DFT results

| crystal | case | functional | remark | Bader charge q_mol of the molecule [e] | intramolecular bond length [Å] | maximum displacement d_max of any glass atom [Å] | strain energy stored in the glass [eV] |
|---|---|---|---|---|---|---|---|
| amorphous GeS2 | one N2 molecule, at one cell's lowest site, centred 3.3 Å from the nearest atom of the undisturbed glass, closest contact N to Ge 2.98 Å, at rest | r2SCAN+rVV10 | a learned potential made the glass | -0.06 | 1.113 | 0.18 | 0.03 |